Simulation summary

r²SCAN+rVV10 run on AgAsSe3F6 in C2/m finished: mean electron mass = 1.60 electron masses
r²SCAN+rVV10 shifted to the HSE06 gap run on C6H9ClN4O5 in P-1 finished: onset of direct absorption at 1 per μm = 4.46 eV, calculated onset above band gap = 0.04 eV, onset of direct absorption at 10 per μm = 5.23 eV, direct absorption at 589 nm = 0.00 per μm, efficiency of an ideal solar cell 0.5 μm thick by direct absorption = 0.0 %
r²SCAN run on Zr2Ir5AlB2 in P4/mbm finished: electrons per atom (filled shells, Zr 4d) = 2.9, band centre from the Fermi level (filled shells, Zr 4d) = -3.94 eV, electrons per atom (filled shells, Ir 5d) = 7.9, band centre from the Fermi level (filled shells, Ir 5d) = -4.07 eV, electrons per atom (filled shells, Al 3p) = 2.3, band centre from the Fermi level (filled shells, Al 3p) = -4.58 eV
r²SCAN run on Nb3Mn2Zn in P4/mmm finished: net moment = 0.00 μB per atom
r²SCAN run on LaYNiPt in Amm2 finished: electrons per atom (filled shells, La 5d) = 2.4, band centre from the Fermi level (filled shells, La 5d) = -2.32 eV, electrons per atom (filled shells, La 4f) = 0.2, band centre from the Fermi level (filled shells, La 4f) = -1.86 eV, electrons per atom (filled shells, Y 4d) = 1.9, band centre from the Fermi level (filled shells, Y 4d) = -2.37 eV
r²SCAN run on Ir2ZnGe in P4/mmm finished: field gradient Vzz (Zn) = -2.50 ×10²¹ V/m², field gradient's asymmetry (Zn) = 0.00, quadrupole coupling size (Zn) = 7.39 MHz, highest NQR line (Zn) = 2.22 MHz, field gradient Vzz (Ge) = 0.68 ×10²¹ V/m², field gradient's asymmetry (Ge) = 0.00
r²SCAN run on TmCoC2 in Amm2 finished: elastic constant (C44) = 154 GPa, elastic constant (C55) = 90.0 GPa, elastic constant (C66) = 90.5 GPa
r²SCAN run on ZrCu5 in P6/mmm finished: volume = 13.6 Å³ per atom